DFT results

- chromium(III) fluoride (space group R-3c), substitutional Ti on the Cr site, 1 in 8: r²SCAN net spin magnetization integrated over the cell 22 μB, maximum spin magnetic moment on a single atom 2.978 μB
- ordered W0.5Mo0.5O2 (space group P-6m2), neutral Mo vacancy, 24-atom cell: optB86b-vdW net spin magnetization integrated over the cell 0.091 μB, maximum spin magnetic moment on a single atom 0.021 μB
- titanium monosulfide(11-20) surface (space group P-6m2), 6.5 Å film: PBE specific surface energy 1.59 J/m²
- NiSn2Zn(10-10) surface (space group P-3m1), 11.0 Å film: LDA E_vac − EF 4.53 eV
- Mo2NbS8W (space group Pmm2): GFN1-xTB (tight binding) incompressibility 55 GPa
- GeSi7Ta2W2 (space group Cm), substitutional Al on the Ge site, 1 in 4: PBE density of electronic states g(E) within roughly 0.4 eV on either side of the Fermi level 0.241 states/eV per atom
- In2MgN4Ti (space group P-6m2): PBEsol reciprocal of the direction-averaged inverse hole effective mass 0.328 m₀, arithmetic mean of the Voigt and Reuss shear moduli 50.52 GPa, E_VRH 136.5 GPa, elastic stiffness c11 240.3 GPa, elastic stiffness c12 189.2 GPa
- InRbTe2, (101) slab, about 8 Å thick: HSEsol ionization potential 5.16 eV
- Mo3Re (space group P4/mmm), neutral Mo vacancy (next to 8 Mo), 32-atom cell: r²SCAN mean radial shift ⟨Δr⟩ of the defect's first neighbours (negative if inward) -0.017 Å, maximum host-atom displacement 0.032 Å
- AlInS3(11-20) surface (space group R3c), 12.6 Å film: PBE0@PBE electron affinity χ 4.43 eV
- alpha-SnO (space group P4/nmm), sheet, 3 layers: r2SCAN+rVV10 mean nearest-neighbour distance 2.221 Å, thickness d from the bottommost to the topmost atom 11.96 Å, average interlayer spacing 4.812 Å
- HfScSi(11-20) surface (space group P6_3/mmc), 9.3 Å film: PBEsol E_vac − EF 3.27 eV
- K2S (space group Fm-3m), (111) surface, 12.7 Å film: r²SCAN electron affinity χ 0.78 eV
- BiLi4Nb2O12Ta (space group R3): PBEsol V/N 10.7 Å³ per atom
- rock-salt CsF (space group Fm-3m), (110) surface, 12.6 Å film: PBEsol electron affinity χ 0.73 eV
- CoHfNiSi2 (space group C2/m): PBEsol ΔEf -0.82 eV/atom
- calcium monosilicide, (001) slab, about 8 Å thick, with Ba for the outermost Ca: PBE E_vac − EF 2.11 eV
- F6K2MgZn (space group Fm-3m): LDA calculated electronic band gap 5.28 eV
- InN5Sc3Y(110) surface (space group I4mm), 6.9 Å film: HSE06+D3(BJ) ionization potential 4.04 eV
- ScGaAlN3 (space group P3m1), (11-20) surface, 9.2 Å film: PBEsol calculated electronic band gap 1.11 eV
- boron nitride (space group P-6m2), neutral N vacancy (site 2 of 2), 36-atom cell: LDA net spin magnetization integrated over the cell 0.906 μB, maximum spin magnetic moment on a single atom 0.103 μB
- NiPtSi2 (space group Pmn2_1): PBE unit cell dimension a 3.514 Å, cell length b 5.404 Å, unit-cell parameter c 5.849 Å
- CoNiSi2 (space group P21), (001) surface, 4.5 Å film: optB86b-vdW (remark: doubtful: it includes the strain energy of another functional's geometry) specific surface energy 1.62 J/m²
- Hg2Te3Zn(010) surface (space group Imm2), 13.8 Å film: HSE06 calculated lowest direct band-gap energy E_dir 1.283 eV